According to rev-vdW-DF2, the band of the Ge-H stretch of GeH bonded to three Si (one mode per cell) at the reacting site after the step GeH4(g) → GeH3* + H* (at neighbouring atoms of two dimers in one row (bare Ge and bare Ge)) on clean Si(001)-2×1 (2.4 nm² cell) (remark: the product may have lower forms) has a harmonic frequency of 1959 cm^-1.
At the rev-vdW-DF2 level, the band of the skeletal bend at Mo bonded to five C and O (mixed with the skeletal bend at O bonded to C and Hf; the highest in wavenumber of 3 such; one mode per cell) at the reacting site after the step Mo(CO)6 → Mo(CO)5* + CO on hydroxylated monoclinic HfO2(-111), with 2.3 terminal OH and 2.3 bridging OH per nm² (1.3 nm² cell) (remark: such values missed their lab check in r2SCAN+rVV10; the product may have lower forms) shows a harmonic frequency of 632 cm^-1.
At the DFT-PBEsol level, the band of the O-H stretch of OH bonded to Si (the higher in wavenumber of 2 such; one mode per cell) at the reacting site before the step O-SiH2I* + H2O → O-SiH2(OH)* + HI (earlier: SiH2I2 binds at O-H and loses I as HI) on α-cristobalite SiO2(101) with 4.9 single silanols per nm² (1.6 nm² cell) (remark: such values missed their lab check in r2SCAN+rVV10) shows a harmonic frequency of 3735 cm^-1.
According to PBEsol at r2SCAN's lattice, C incorporated on the Al sublattice paired with C incorporated on the O sublattice in α-Al<sub>2</sub>O<sub>3</sub> (charge +3, C1 symmetry, local vibrational mode: the 2nd highest of 4, mainly a stretch of O-C) (remark: its lab check passed, but had no case like this; the structure may be metastable in r2SCAN) has a harmonic vibrational frequency of 1098 cm^-1.